[SCAN] LiCaMg2 [#123] (remark: doubtful): density of states within about 0.2 eV of the Fermi energy = 0.512 states/eV per atom
[r2SCAN+SOC] Pb3SnTi2O9 [#8], +0.5% uniaxial deformation along [010] (remark: doubtful): effective mass of electrons = 1.49 m₀
[PBEsol] Mn3PtNi2Sb3 [#156], -3% biaxial (0001) strain at constant perpendicular cell length: magnetic moment = 1.33 μB per atom
[r2SCAN+rVV10] MgCd2HgTe4 [#8], +2.4% [001] uniaxial strain, lateral dimensions fixed: calculated direct band gap = 1.054 eV
[PBE+D3(BJ)] In4TeSe2S [#156]: a-axis length = 4.070 angstrom, lattice parameter c = 16.81 angstrom, calculated density = 5.349 g cm⁻³, mean distance to the closest neighbouring atom = 2.680 angstrom
[LDA (VWN)] Ni4AuCuSn2 [#166]: density of states within about 0.2 eV of the Fermi energy = 0.508 states/eV per atom
[PET-OMat-S (machine-learned potential)] CoPt2NiGe4 [Pm], +0.8% uniaxial strain along [100]: strain-induced change in total energy = 0.286 meV per atom, longitudinal stress in uniaxial tension (+) or compression (−) = 0.726 GPa
[rVV10] WMo3Se2Te6 [#156], (0001) in-plane biaxial strain of +1.2%: strain-induced change in total energy = 3.436 meV per atom, half-trace of the in-plane stress tensor (compression negative) = 1.748 GPa
[PBE+D3(BJ)] Mo4S3Te5 [#6], +3% biaxial (001) strain at constant perpendicular cell length: mean distance to the closest neighbouring atom = 2.577 angstrom, minimum first-shell distance around Te = 2.695 angstrom, longest Te–X distance (X = first-shell neighbor) = 2.809 angstrom
[GW (G0W0@LDA)] GeSi3 [P3m1], at 0.5 GPa: calculated VBM–CBM gap = 0.83 eV
[PET-OMat-S+D3(BJ) (machine-learned potential)] YSc2N3 [#164], +1% uniaxial deformation along [0001] (remark: without LO-TO splitting): highest phonon wavenumber at q = 0 (without LO–TO splitting) = 620 cm⁻¹
[PET-OMat-S+D3(BJ) (machine-learned potential)] TlGaSeTe [#187], -2.25% uniaxial deformation along [1-100]: atomic volume = 29.4 Å^3/atom
[PBEsol] Ti2NBr [#187], +2% biaxial (0001) strain at constant perpendicular cell length: mean distance to the closest neighbouring atom = 2.319 angstrom, minimum first-shell distance around Br = 2.674 angstrom, longest Br–X distance (X = first-shell neighbor) = 2.674 angstrom
[MACE-MPA-0 (machine-learned potential)] AgHZnP2O7 [#2]: bulk modulus = 40 GPa
[LDA (VWN)] YRu2P2 [#139], +1% uniaxial deformation along [001]: calculated VBM–CBM gap = 0.00 eV
[PBE] BaAl2TiO6 [#121]: atomic volume = 10.9 Å^3/atom